Relaxed structures from a DFT study of H at the Σ9 (114)[1-10] symmetric tilt grain boundary in fcc Cu

They can include metastable forms and reference structures, such as a clean host or a free molecule. Learned potentials proposed many of the starting structures, and made any amorphous part.

A periodic cell (Cu216H), relaxed in r2SCAN with the first 32 atoms held:
217
Lattice="10.1135 0 0 5.0567 10.727 0 0 0 22.9923" pbc="T T T"
Cu 5.689 7.987 0.037
Cu 8.217 7.987 0.037
Cu 10.745 7.987 0.037
Cu 13.273 7.987 0.037
Cu 3.16 4.641 0.603
Cu 5.689 4.641 0.603
Cu 8.217 4.641 0.603
Cu 10.745 4.641 0.603
Cu 0.632 0.581 1.017
Cu 3.16 0.581 1.017
Cu 5.689 0.581 1.017
Cu 8.217 0.581 1.017
Cu 4.425 6.601 1.585
Cu 6.953 6.601 1.585
Cu 9.481 6.601 1.585
Cu 12.009 6.601 1.585
Cu 0.632 1.237 21.408
Cu 3.16 1.237 21.408
Cu 5.689 1.237 21.408
Cu 8.217 1.237 21.408
Cu 4.425 5.945 21.976
Cu 6.953 5.945 21.976
Cu 9.481 5.945 21.976
Cu 12.009 5.945 21.976
Cu 6.953 10.004 22.389
Cu 9.481 10.004 22.389
Cu 12.009 10.004 22.389
Cu 14.538 10.004 22.389
Cu 1.896 2.623 22.955
Cu 4.425 2.623 22.955
Cu 6.953 2.623 22.955
Cu 9.481 2.623 22.955
Cu 4.425 9.21 2.012
Cu 6.954 9.21 2.012
Cu 9.482 9.211 2.013
Cu 12.011 9.211 2.013
Cu 3.163 2.746 2.144
Cu 5.691 2.746 2.146
Cu 8.219 2.746 2.145
Cu 10.748 2.745 2.144
Cu 3.164 5.033 3.024
Cu 5.691 5.034 3.027
Cu 8.217 5.033 3.024
Cu 10.747 5.032 3.024
Cu 1.899 0.834 3.158
Cu 4.427 0.835 3.16
Cu 6.955 0.835 3.16
Cu 9.483 0.835 3.158
Cu 5.689 7.466 3.573
Cu 8.218 7.466 3.575
Cu 10.746 7.466 3.574
Cu 13.274 7.466 3.575
Cu 1.901 3.259 4.221
Cu 4.428 3.261 4.224
Cu 6.955 3.261 4.224
Cu 9.482 3.259 4.221
Cu 5.692 9.76 4.3
Cu 8.221 9.76 4.303
Cu 10.749 9.76 4.302
Cu 13.278 9.759 4.303
Cu 4.428 5.733 5.044
Cu 6.958 5.733 5.044
Cu 9.485 5.729 5.037
Cu 12.015 5.729 5.036
Cu 3.166 1.407 5.248
Cu 5.694 1.408 5.25
Cu 8.221 1.407 5.248
Cu 10.751 1.41 5.245
Cu 4.433 8.044 5.74
Cu 6.956 8.045 5.74
Cu 9.484 8.041 5.742
Cu 12.018 8.041 5.741
Cu 10.751 3.945 6.242
Cu 3.165 3.954 6.247
Cu 5.695 3.956 6.249
Cu 8.225 3.954 6.247
Cu 6.956 10.358 6.445
Cu 14.547 10.357 6.445
Cu 9.486 10.354 6.451
Cu 12.017 10.354 6.451
Cu 3.166 6.327 7.186
Cu 5.696 6.328 7.188
Cu 8.227 6.328 7.187
Cu 10.753 6.314 7.167
Cu 1.904 2.097 7.274
Cu 4.43 2.104 7.271
Cu 6.963 2.104 7.271
Cu 9.489 2.097 7.273
Cu 5.699 8.62 7.914
Cu 8.211 8.624 7.904
Cu 10.755 8.629 7.877
Cu 13.3 8.623 7.904
Cu 4.433 4.528 8.337
Cu 6.963 4.529 8.338
Cu 9.494 4.519 8.337
Cu 12.015 4.519 8.336
Cu 0.64 0.319 8.468
Cu 3.168 0.323 8.468
Cu 5.697 0.339 8.466
Cu 8.226 0.322 8.468
Cu 3.169 2.61 9.352
Cu 5.696 2.619 9.352
Cu 8.224 2.61 9.352
Cu 10.753 2.6 9.353
Cu 9.464 6.83 9.481
Cu 12.046 6.83 9.481
Cu 4.438 6.879 9.486
Cu 6.958 6.879 9.486
H 10.756 8.133 9.661
Cu 6.962 9.479 9.913
Cu 9.473 9.497 9.917
Cu 12.038 9.496 9.918
Cu 14.55 9.478 9.913
Cu 3.172 4.772 10.484
Cu 5.699 4.778 10.482
Cu 8.228 4.773 10.484
Cu 10.757 4.756 10.492
Cu 0.641 0.71 10.896
Cu 3.169 0.713 10.894
Cu 5.697 0.721 10.897
Cu 8.226 0.713 10.894
Cu 1.906 2.724 11.539
Cu 4.433 2.734 11.535
Cu 6.963 2.735 11.535
Cu 9.489 2.725 11.538
Cu 5.699 8.1 11.472
Cu 8.215 8.101 11.481
Cu 10.755 8.112 11.507
Cu 13.296 8.101 11.483
Cu 4.436 6.079 12.104
Cu 6.963 6.078 12.104
Cu 9.491 6.077 12.106
Cu 12.022 6.077 12.105
Cu 6.959 10.143 12.522
Cu 9.488 10.147 12.523
Cu 12.018 10.147 12.523
Cu 14.547 10.143 12.522
Cu 3.168 4.117 13.084
Cu 5.697 4.119 13.084
Cu 8.226 4.117 13.085
Cu 10.754 4.115 13.085
Cu 3.169 1.51 13.515
Cu 5.696 1.515 13.516
Cu 8.224 1.51 13.516
Cu 10.753 1.51 13.517
Cu 4.438 7.975 13.655
Cu 6.959 7.975 13.655
Cu 9.488 7.975 13.652
Cu 12.022 7.975 13.652
Cu 4.432 5.686 14.526
Cu 6.962 5.686 14.526
Cu 9.491 5.684 14.528
Cu 12.018 5.685 14.528
Cu 5.696 9.889 14.663
Cu 8.223 9.888 14.662
Cu 10.753 9.889 14.661
Cu 13.282 9.888 14.662
Cu 1.905 3.254 15.078
Cu 4.433 3.256 15.078
Cu 6.961 3.256 15.078
Cu 9.489 3.254 15.078
Cu 5.697 7.458 15.731
Cu 8.226 7.459 15.727
Cu 10.753 7.46 15.727
Cu 13.281 7.459 15.727
Cu 1.901 0.962 15.808
Cu 4.43 0.962 15.806
Cu 6.959 0.962 15.806
Cu 9.487 0.962 15.808
Cu 3.168 4.989 16.545
Cu 5.696 4.989 16.543
Cu 8.224 4.989 16.545
Cu 10.753 4.988 16.544
Cu 4.429 9.314 16.749
Cu 6.957 9.315 16.749
Cu 9.486 9.315 16.747
Cu 12.014 9.315 16.748
Cu 3.165 2.678 17.248
Cu 5.693 2.678 17.247
Cu 8.222 2.678 17.248
Cu 10.75 2.679 17.248
Cu 9.486 6.766 17.749
Cu 12.014 6.767 17.749
Cu 4.428 6.767 17.75
Cu 6.958 6.767 17.75
Cu 0.633 0.367 17.951
Cu 3.163 0.368 17.95
Cu 5.69 0.368 17.95
Cu 8.218 0.367 17.95
Cu 4.429 4.394 18.688
Cu 6.957 4.394 18.689
Cu 9.485 4.395 18.689
Cu 12.014 4.394 18.689
Cu 5.69 8.621 18.772
Cu 8.219 8.621 18.77
Cu 10.747 8.622 18.77
Cu 13.275 8.622 18.77
Cu 1.897 2.101 19.417
Cu 4.425 2.102 19.417
Cu 6.954 2.101 19.417
Cu 9.482 2.101 19.417
Cu 3.162 6.195 19.836
Cu 5.691 6.195 19.836
Cu 8.219 6.195 19.836
Cu 10.747 6.195 19.836
Cu 6.953 10.396 19.966
Cu 9.481 10.396 19.967
Cu 12.009 10.396 19.967
Cu 14.537 10.396 19.966
Cu 4.424 8.109 20.848
Cu 6.954 8.108 20.848
Cu 9.482 8.109 20.847
Cu 12.01 8.109 20.847
Cu 3.162 3.846 20.98
Cu 5.691 3.847 20.98
Cu 8.219 3.847 20.981
Cu 10.748 3.846 20.98

A periodic cell (Cu216H), relaxed in r2SCAN with the first 32 atoms held:
217
Lattice="10.1135 0 0 5.0567 10.727 0 0 0 22.9923" pbc="T T T"
Cu 5.689 7.987 0.037
Cu 8.217 7.987 0.037
Cu 10.745 7.987 0.037
Cu 13.273 7.987 0.037
Cu 3.16 4.641 0.603
Cu 5.689 4.641 0.603
Cu 8.217 4.641 0.603
Cu 10.745 4.641 0.603
Cu 0.632 0.581 1.017
Cu 3.16 0.581 1.017
Cu 5.689 0.581 1.017
Cu 8.217 0.581 1.017
Cu 4.425 6.601 1.585
Cu 6.953 6.601 1.585
Cu 9.481 6.601 1.585
Cu 12.009 6.601 1.585
Cu 0.632 1.237 21.408
Cu 3.16 1.237 21.408
Cu 5.689 1.237 21.408
Cu 8.217 1.237 21.408
Cu 4.425 5.945 21.976
Cu 6.953 5.945 21.976
Cu 9.481 5.945 21.976
Cu 12.009 5.945 21.976
Cu 6.953 10.004 22.389
Cu 9.481 10.004 22.389
Cu 12.009 10.004 22.389
Cu 14.538 10.004 22.389
Cu 1.896 2.623 22.955
Cu 4.425 2.623 22.955
Cu 6.953 2.623 22.955
Cu 9.481 2.623 22.955
Cu 4.426 9.21 2.012
Cu 6.954 9.21 2.012
Cu 9.482 9.211 2.013
Cu 12.011 9.21 2.014
Cu 3.165 2.745 2.143
Cu 5.691 2.746 2.146
Cu 8.218 2.745 2.144
Cu 10.748 2.745 2.143
Cu 3.161 5.033 3.025
Cu 5.691 5.032 3.022
Cu 8.22 5.034 3.025
Cu 10.747 5.033 3.026
Cu 1.899 0.834 3.159
Cu 4.427 0.835 3.16
Cu 6.955 0.835 3.16
Cu 9.483 0.834 3.159
Cu 5.689 7.466 3.573
Cu 8.218 7.466 3.576
Cu 10.746 7.466 3.575
Cu 13.274 7.466 3.576
Cu 1.9 3.257 4.218
Cu 4.427 3.263 4.223
Cu 6.956 3.262 4.224
Cu 9.483 3.257 4.218
Cu 5.693 9.76 4.302
Cu 8.222 9.759 4.304
Cu 10.749 9.76 4.305
Cu 13.278 9.759 4.304
Cu 4.432 5.732 5.037
Cu 6.954 5.731 5.038
Cu 9.484 5.729 5.043
Cu 12.016 5.73 5.043
Cu 3.165 1.409 5.249
Cu 5.694 1.41 5.248
Cu 8.223 1.409 5.248
Cu 10.75 1.405 5.248
Cu 4.433 8.044 5.742
Cu 6.955 8.044 5.742
Cu 9.485 8.044 5.745
Cu 12.017 8.044 5.745
Cu 10.751 3.942 6.237
Cu 3.166 3.952 6.246
Cu 5.694 3.952 6.249
Cu 8.223 3.952 6.247
Cu 6.96 10.352 6.449
Cu 9.487 10.358 6.448
Cu 12.017 10.359 6.447
Cu 14.544 10.352 6.449
Cu 3.182 6.326 7.178
Cu 5.695 6.322 7.186
Cu 8.21 6.327 7.178
Cu 10.752 6.335 7.161
Cu 1.903 2.095 7.276
Cu 4.433 2.099 7.275
Cu 6.96 2.1 7.275
Cu 9.49 2.096 7.275
Cu 5.699 8.611 7.914
Cu 8.228 8.616 7.914
Cu 10.755 8.64 7.903
Cu 13.283 8.616 7.914
Cu 4.434 4.524 8.344
Cu 6.96 4.524 8.344
Cu 9.471 4.504 8.334
Cu 12.036 4.503 8.335
Cu 0.64 0.309 8.466
Cu 3.169 0.32 8.468
Cu 5.697 0.329 8.471
Cu 8.225 0.32 8.468
H 10.757 5.733 8.938
Cu 3.168 2.604 9.359
Cu 5.696 2.61 9.359
Cu 8.223 2.605 9.359
Cu 10.752 2.583 9.356
Cu 4.439 6.867 9.488
Cu 6.959 6.868 9.488
Cu 9.464 6.91 9.51
Cu 12.048 6.909 9.512
Cu 6.964 9.475 9.908
Cu 9.494 9.48 9.91
Cu 12.017 9.479 9.91
Cu 14.547 9.475 9.908
Cu 10.757 4.728 10.525
Cu 3.185 4.758 10.502
Cu 5.7 4.768 10.493
Cu 8.215 4.76 10.501
Cu 0.641 0.697 10.896
Cu 3.17 0.703 10.893
Cu 5.698 0.706 10.894
Cu 8.226 0.704 10.892
Cu 1.906 2.714 11.542
Cu 4.435 2.714 11.547
Cu 6.96 2.715 11.547
Cu 9.489 2.715 11.542
Cu 5.699 8.108 11.47
Cu 8.227 8.109 11.472
Cu 10.755 8.116 11.484
Cu 13.284 8.109 11.473
Cu 4.437 6.088 12.102
Cu 6.962 6.088 12.102
Cu 9.49 6.088 12.105
Cu 12.024 6.088 12.104
Cu 6.962 10.143 12.524
Cu 9.489 10.148 12.527
Cu 12.017 10.147 12.526
Cu 14.544 10.143 12.524
Cu 3.17 4.12 13.08
Cu 5.697 4.122 13.079
Cu 8.225 4.12 13.08
Cu 10.754 4.12 13.079
Cu 3.167 1.511 13.521
Cu 5.696 1.51 13.524
Cu 8.226 1.51 13.521
Cu 10.753 1.508 13.52
Cu 4.434 7.978 13.651
Cu 6.963 7.977 13.651
Cu 9.49 7.979 13.654
Cu 12.02 7.978 13.654
Cu 4.432 5.688 14.524
Cu 6.963 5.687 14.524
Cu 9.49 5.687 14.526
Cu 12.018 5.687 14.526
Cu 5.696 9.888 14.663
Cu 8.224 9.89 14.665
Cu 10.753 9.889 14.665
Cu 13.282 9.89 14.665
Cu 1.904 3.257 15.075
Cu 4.434 3.257 15.076
Cu 6.961 3.257 15.076
Cu 9.491 3.256 15.075
Cu 5.697 7.46 15.726
Cu 8.225 7.46 15.727
Cu 10.753 7.46 15.727
Cu 13.282 7.46 15.727
Cu 1.901 0.963 15.809
Cu 4.43 0.964 15.809
Cu 6.959 0.963 15.808
Cu 9.487 0.963 15.809
Cu 3.167 4.99 16.543
Cu 5.696 4.99 16.541
Cu 8.224 4.989 16.543
Cu 10.753 4.989 16.543
Cu 4.429 9.315 16.749
Cu 6.957 9.315 16.75
Cu 12.014 9.315 16.75
Cu 9.486 9.315 16.75
Cu 3.165 2.679 17.247
Cu 5.694 2.68 17.247
Cu 8.222 2.679 17.247
Cu 10.75 2.68 17.247
Cu 4.429 6.768 17.748
Cu 6.957 6.768 17.748
Cu 9.486 6.767 17.749
Cu 12.014 6.767 17.749
Cu 0.634 0.369 17.952
Cu 3.162 0.368 17.951
Cu 5.691 0.369 17.951
Cu 8.219 0.368 17.952
Cu 4.429 4.395 18.688
Cu 6.957 4.395 18.688
Cu 9.485 4.395 18.688
Cu 12.014 4.395 18.688
Cu 5.69 8.622 18.771
Cu 8.218 8.621 18.771
Cu 10.747 8.621 18.771
Cu 13.275 8.621 18.771
Cu 1.897 2.102 19.417
Cu 4.425 2.102 19.417
Cu 6.954 2.102 19.417
Cu 9.482 2.102 19.417
Cu 3.162 6.195 19.836
Cu 5.691 6.195 19.835
Cu 8.219 6.195 19.835
Cu 10.747 6.195 19.836
Cu 6.953 10.396 19.967
Cu 9.481 10.397 19.967
Cu 12.009 10.396 19.967
Cu 14.538 10.396 19.967
Cu 4.425 8.109 20.848
Cu 6.953 8.109 20.848
Cu 9.481 8.109 20.848
Cu 12.01 8.108 20.848
Cu 3.162 3.847 20.981
Cu 5.691 3.847 20.98
Cu 8.219 3.847 20.98
Cu 10.747 3.847 20.98

A periodic cell (Cu216H), relaxed in r2SCAN with the first 32 atoms held:
217
Lattice="10.1135 0 0 5.0567 10.727 0 0 0 22.9923" pbc="T T T"
Cu 5.689 7.987 0.037
Cu 8.217 7.987 0.037
Cu 10.745 7.987 0.037
Cu 13.273 7.987 0.037
Cu 3.16 4.641 0.603
Cu 5.689 4.641 0.603
Cu 8.217 4.641 0.603
Cu 10.745 4.641 0.603
Cu 0.632 0.581 1.017
Cu 3.16 0.581 1.017
Cu 5.689 0.581 1.017
Cu 8.217 0.581 1.017
Cu 4.425 6.601 1.585
Cu 6.953 6.601 1.585
Cu 9.481 6.601 1.585
Cu 12.009 6.601 1.585
Cu 0.632 1.237 21.408
Cu 3.16 1.237 21.408
Cu 5.689 1.237 21.408
Cu 8.217 1.237 21.408
Cu 4.425 5.945 21.976
Cu 6.953 5.945 21.976
Cu 9.481 5.945 21.976
Cu 12.009 5.945 21.976
Cu 6.953 10.004 22.389
Cu 9.481 10.004 22.389
Cu 12.009 10.004 22.389
Cu 14.538 10.004 22.389
Cu 1.896 2.623 22.955
Cu 4.425 2.623 22.955
Cu 6.953 2.623 22.955
Cu 9.481 2.623 22.955
Cu 4.426 9.209 2.012
Cu 6.953 9.209 2.013
Cu 9.482 9.21 2.013
Cu 12.01 9.209 2.013
Cu 3.163 2.745 2.145
Cu 5.691 2.745 2.145
Cu 8.22 2.745 2.145
Cu 10.748 2.745 2.145
Cu 3.163 5.032 3.025
Cu 5.691 5.033 3.026
Cu 8.219 5.032 3.025
Cu 10.747 5.032 3.025
Cu 1.898 0.833 3.158
Cu 4.427 0.833 3.159
Cu 6.954 0.833 3.159
Cu 9.483 0.833 3.158
Cu 5.689 7.463 3.576
Cu 8.217 7.464 3.575
Cu 10.746 7.464 3.576
Cu 13.275 7.463 3.575
Cu 1.899 3.258 4.222
Cu 4.428 3.259 4.222
Cu 6.956 3.26 4.222
Cu 9.484 3.258 4.223
Cu 5.692 9.756 4.301
Cu 8.22 9.757 4.302
Cu 10.749 9.758 4.304
Cu 13.278 9.757 4.302
Cu 4.429 5.729 5.043
Cu 6.958 5.729 5.044
Cu 9.486 5.729 5.042
Cu 12.015 5.729 5.041
Cu 3.166 1.405 5.246
Cu 5.693 1.407 5.248
Cu 8.221 1.405 5.246
Cu 10.75 1.403 5.245
Cu 4.43 8.039 5.743
Cu 6.957 8.039 5.744
Cu 9.486 8.04 5.741
Cu 12.016 8.04 5.742
Cu 8.222 3.95 6.246
Cu 10.752 3.949 6.244
Cu 3.167 3.95 6.246
Cu 5.695 3.951 6.248
Cu 6.96 10.348 6.445
Cu 14.543 10.348 6.444
Cu 9.487 10.352 6.446
Cu 12.016 10.352 6.446
Cu 3.167 6.321 7.189
Cu 5.696 6.322 7.188
Cu 8.226 6.321 7.19
Cu 10.754 6.32 7.181
Cu 1.904 2.095 7.268
Cu 4.431 2.099 7.272
Cu 6.961 2.098 7.271
Cu 9.489 2.095 7.268
Cu 5.698 8.614 7.91
Cu 8.226 8.615 7.912
Cu 10.755 8.621 7.905
Cu 13.284 8.615 7.912
Cu 4.434 4.522 8.339
Cu 6.961 4.522 8.338
Cu 9.489 4.512 8.334
Cu 12.021 4.512 8.334
Cu 0.64 0.317 8.46
Cu 3.166 0.322 8.462
Cu 5.697 0.324 8.461
Cu 8.227 0.322 8.461
Cu 10.753 2.594 9.347
Cu 3.168 2.602 9.352
Cu 5.696 2.607 9.355
Cu 8.224 2.603 9.351
Cu 9.467 6.883 9.45
Cu 4.437 6.872 9.493
Cu 6.96 6.873 9.492
Cu 12.044 6.882 9.451
Cu 6.961 9.479 9.901
Cu 9.487 9.485 9.899
Cu 12.023 9.485 9.9
Cu 14.549 9.479 9.901
Cu 10.757 4.718 10.493
Cu 3.188 4.753 10.487
Cu 5.7 4.767 10.487
Cu 8.212 4.755 10.486
H 10.752 6.49 10.729
Cu 0.64 0.702 10.888
Cu 3.165 0.704 10.889
Cu 5.697 0.701 10.887
Cu 8.229 0.705 10.888
Cu 1.905 2.717 11.54
Cu 4.435 2.712 11.543
Cu 6.96 2.712 11.543
Cu 9.489 2.718 11.539
Cu 5.698 8.121 11.473
Cu 8.215 8.136 11.48
Cu 13.295 8.135 11.481
Cu 10.755 8.168 11.504
Cu 4.436 6.096 12.092
Cu 6.963 6.096 12.091
Cu 9.476 6.09 12.104
Cu 12.038 6.091 12.104
Cu 6.957 10.159 12.531
Cu 9.486 10.158 12.529
Cu 12.019 10.158 12.529
Cu 14.547 10.16 12.531
Cu 3.167 4.125 13.072
Cu 5.696 4.126 13.072
Cu 8.226 4.126 13.072
Cu 10.754 4.114 13.086
Cu 3.168 1.519 13.52
Cu 5.696 1.518 13.523
Cu 8.225 1.519 13.52
Cu 10.754 1.516 13.525
Cu 4.436 7.984 13.653
Cu 6.96 7.983 13.652
Cu 9.486 7.985 13.661
Cu 12.023 7.986 13.661
Cu 4.433 5.692 14.518
Cu 6.96 5.691 14.518
Cu 9.491 5.691 14.52
Cu 12.016 5.691 14.52
Cu 5.696 9.893 14.668
Cu 8.222 9.896 14.667
Cu 10.752 9.895 14.667
Cu 13.283 9.896 14.668
Cu 1.907 3.261 15.078
Cu 4.433 3.263 15.072
Cu 6.961 3.262 15.071
Cu 9.487 3.26 15.077
Cu 5.696 7.462 15.727
Cu 8.222 7.462 15.729
Cu 10.752 7.462 15.73
Cu 13.283 7.462 15.729
Cu 1.901 0.969 15.811
Cu 4.429 0.97 15.808
Cu 6.959 0.969 15.809
Cu 9.488 0.968 15.811
Cu 3.168 4.994 16.539
Cu 5.696 4.994 16.539
Cu 8.223 4.994 16.538
Cu 10.752 4.992 16.54
Cu 9.485 9.318 16.748
Cu 12.014 9.318 16.748
Cu 4.43 9.318 16.752
Cu 6.957 9.318 16.752
Cu 3.166 2.684 17.248
Cu 5.694 2.684 17.245
Cu 8.221 2.683 17.247
Cu 10.75 2.684 17.248
Cu 9.485 6.768 17.75
Cu 12.014 6.768 17.75
Cu 4.429 6.769 17.751
Cu 6.957 6.769 17.751
Cu 0.634 0.372 17.953
Cu 3.163 0.371 17.951
Cu 5.69 0.371 17.95
Cu 8.219 0.371 17.951
Cu 4.429 4.397 18.686
Cu 6.957 4.397 18.686
Cu 9.485 4.398 18.686
Cu 12.013 4.397 18.687
Cu 5.69 8.623 18.772
Cu 8.219 8.623 18.771
Cu 10.746 8.623 18.77
Cu 13.274 8.623 18.771
Cu 1.897 2.104 19.417
Cu 4.426 2.104 19.417
Cu 6.954 2.104 19.417
Cu 9.482 2.104 19.417
Cu 3.162 6.196 19.836
Cu 5.69 6.196 19.837
Cu 8.219 6.196 19.836
Cu 10.747 6.196 19.836
Cu 6.953 10.398 19.967
Cu 9.481 10.398 19.967
Cu 12.009 10.398 19.966
Cu 14.537 10.397 19.966
Cu 4.424 8.109 20.848
Cu 6.953 8.109 20.848
Cu 9.481 8.109 20.848
Cu 12.009 8.11 20.848
Cu 3.162 3.847 20.98
Cu 5.691 3.848 20.98
Cu 8.219 3.848 20.979
Cu 10.747 3.847 20.979

A periodic cell (Cu216H), relaxed in r2SCAN with the first 32 atoms held:
217
Lattice="10.1135 0 0 5.0567 10.727 0 0 0 22.9923" pbc="T T T"
Cu 5.689 7.987 0.037
Cu 8.217 7.987 0.037
Cu 10.745 7.987 0.037
Cu 13.273 7.987 0.037
Cu 3.16 4.641 0.603
Cu 5.689 4.641 0.603
Cu 8.217 4.641 0.603
Cu 10.745 4.641 0.603
Cu 0.632 0.581 1.017
Cu 3.16 0.581 1.017
Cu 5.689 0.581 1.017
Cu 8.217 0.581 1.017
Cu 4.425 6.601 1.585
Cu 6.953 6.601 1.585
Cu 9.481 6.601 1.585
Cu 12.009 6.601 1.585
Cu 0.632 1.237 21.408
Cu 3.16 1.237 21.408
Cu 5.689 1.237 21.408
Cu 8.217 1.237 21.408
Cu 4.425 5.945 21.976
Cu 6.953 5.945 21.976
Cu 9.481 5.945 21.976
Cu 12.009 5.945 21.976
Cu 6.953 10.004 22.389
Cu 9.481 10.004 22.389
Cu 12.009 10.004 22.389
Cu 14.538 10.004 22.389
Cu 1.896 2.623 22.955
Cu 4.425 2.623 22.955
Cu 6.953 2.623 22.955
Cu 9.481 2.623 22.955
Cu 4.426 9.211 2.011
Cu 6.953 9.211 2.011
Cu 9.482 9.211 2.013
Cu 12.011 9.211 2.013
Cu 3.164 2.746 2.144
Cu 5.692 2.746 2.147
Cu 8.218 2.746 2.145
Cu 10.748 2.746 2.143
Cu 3.162 5.034 3.023
Cu 5.691 5.034 3.022
Cu 8.219 5.033 3.024
Cu 10.747 5.031 3.022
Cu 1.897 0.836 3.158
Cu 4.426 0.837 3.16
Cu 6.955 0.837 3.16
Cu 9.484 0.836 3.158
Cu 5.69 7.467 3.574
Cu 8.216 7.467 3.571
Cu 10.746 7.465 3.571
Cu 13.277 7.467 3.57
Cu 1.9 3.259 4.22
Cu 4.427 3.264 4.225
Cu 6.955 3.264 4.226
Cu 9.483 3.259 4.22
Cu 5.692 9.761 4.302
Cu 8.218 9.763 4.299
Cu 10.749 9.762 4.3
Cu 13.28 9.762 4.299
Cu 4.432 5.73 5.039
Cu 6.955 5.73 5.039
Cu 9.482 5.728 5.036
Cu 12.018 5.728 5.035
Cu 3.165 1.409 5.249
Cu 5.693 1.412 5.249
Cu 8.221 1.409 5.248
Cu 10.75 1.41 5.247
Cu 4.433 8.041 5.743
Cu 6.955 8.041 5.742
Cu 9.476 8.047 5.728
Cu 12.026 8.046 5.726
Cu 10.752 3.943 6.247
Cu 3.165 3.952 6.25
Cu 8.224 3.952 6.25
Cu 5.695 3.955 6.254
Cu 6.956 10.353 6.445
Cu 9.484 10.358 6.447
Cu 12.018 10.357 6.446
Cu 14.546 10.353 6.445
Cu 10.754 6.299 7.127
Cu 3.183 6.319 7.182
Cu 5.696 6.323 7.191
Cu 8.21 6.32 7.183
Cu 1.905 2.09 7.276
Cu 4.431 2.103 7.276
Cu 6.962 2.102 7.276
Cu 9.488 2.09 7.275
Cu 5.698 8.614 7.916
Cu 8.211 8.621 7.911
Cu 13.299 8.619 7.912
Cu 10.754 8.67 7.875
Cu 4.433 4.524 8.348
Cu 6.962 4.525 8.348
Cu 9.485 4.504 8.344
Cu 12.025 4.503 8.344
Cu 0.64 0.313 8.469
Cu 3.168 0.318 8.469
Cu 5.696 0.331 8.47
Cu 8.225 0.317 8.468
H 10.757 7.144 8.59
Cu 3.171 2.598 9.359
Cu 5.696 2.61 9.358
Cu 8.22 2.598 9.359
Cu 10.752 2.595 9.357
Cu 4.448 6.87 9.495
Cu 6.951 6.87 9.495
Cu 9.429 6.844 9.577
Cu 12.083 6.842 9.578
Cu 6.963 9.472 9.912
Cu 9.487 9.491 9.92
Cu 12.023 9.49 9.92
Cu 14.548 9.472 9.912
Cu 10.757 4.736 10.508
Cu 3.174 4.752 10.499
Cu 5.7 4.764 10.496
Cu 8.226 4.753 10.499
Cu 0.641 0.699 10.895
Cu 3.164 0.706 10.898
Cu 5.697 0.708 10.897
Cu 8.231 0.706 10.898
Cu 1.904 2.713 11.549
Cu 4.432 2.718 11.546
Cu 6.962 2.718 11.545
Cu 9.49 2.713 11.549
Cu 5.698 8.111 11.48
Cu 8.224 8.117 11.486
Cu 10.755 8.133 11.503
Cu 13.286 8.118 11.487
Cu 4.435 6.088 12.101
Cu 6.964 6.087 12.101
Cu 9.496 6.088 12.104
Cu 12.018 6.088 12.103
Cu 6.959 10.145 12.53
Cu 14.546 10.146 12.53
Cu 9.487 10.152 12.532
Cu 12.018 10.153 12.532
Cu 3.168 4.12 13.082
Cu 5.697 4.123 13.079
Cu 8.226 4.12 13.082
Cu 10.754 4.118 13.087
Cu 3.168 1.512 13.525
Cu 5.696 1.515 13.524
Cu 8.224 1.512 13.525
Cu 10.753 1.509 13.524
Cu 4.436 7.978 13.657
Cu 6.961 7.977 13.658
Cu 9.487 7.979 13.662
Cu 12.022 7.979 13.662
Cu 4.432 5.688 14.524
Cu 6.963 5.688 14.524
Cu 9.49 5.687 14.526
Cu 12.018 5.688 14.525
Cu 5.696 9.889 14.669
Cu 8.223 9.89 14.669
Cu 10.752 9.89 14.667
Cu 13.282 9.89 14.668
Cu 1.905 3.257 15.08
Cu 4.434 3.258 15.078
Cu 6.961 3.258 15.077
Cu 9.489 3.257 15.079
Cu 5.696 7.459 15.731
Cu 8.224 7.459 15.732
Cu 10.753 7.459 15.731
Cu 13.282 7.459 15.732
Cu 1.901 0.964 15.811
Cu 4.43 0.965 15.811
Cu 6.958 0.965 15.81
Cu 9.487 0.964 15.811
Cu 3.167 4.99 16.544
Cu 5.696 4.99 16.542
Cu 8.225 4.99 16.544
Cu 10.752 4.99 16.544
Cu 4.429 9.315 16.752
Cu 6.957 9.315 16.752
Cu 9.486 9.315 16.751
Cu 12.014 9.315 16.751
Cu 3.166 2.68 17.249
Cu 5.693 2.68 17.249
Cu 8.221 2.68 17.249
Cu 10.75 2.68 17.249
Cu 4.429 6.766 17.752
Cu 6.957 6.766 17.752
Cu 9.486 6.766 17.751
Cu 12.014 6.767 17.752
Cu 0.634 0.369 17.953
Cu 3.162 0.368 17.953
Cu 5.69 0.369 17.952
Cu 8.219 0.369 17.952
Cu 4.428 4.395 18.689
Cu 6.957 4.395 18.689
Cu 9.485 4.395 18.69
Cu 12.013 4.395 18.689
Cu 5.69 8.621 18.773
Cu 8.218 8.621 18.773
Cu 10.747 8.622 18.772
Cu 13.275 8.621 18.772
Cu 1.897 2.102 19.418
Cu 4.426 2.102 19.418
Cu 6.954 2.102 19.418
Cu 9.482 2.102 19.418
Cu 3.162 6.195 19.837
Cu 5.69 6.195 19.837
Cu 8.219 6.195 19.837
Cu 10.747 6.195 19.837
Cu 6.953 10.396 19.967
Cu 9.481 10.396 19.967
Cu 12.009 10.396 19.967
Cu 14.537 10.396 19.967
Cu 4.424 8.109 20.849
Cu 6.953 8.109 20.849
Cu 9.481 8.108 20.849
Cu 12.009 8.109 20.848
Cu 3.162 3.847 20.981
Cu 5.691 3.847 20.98
Cu 8.219 3.847 20.982
Cu 10.747 3.846 20.981
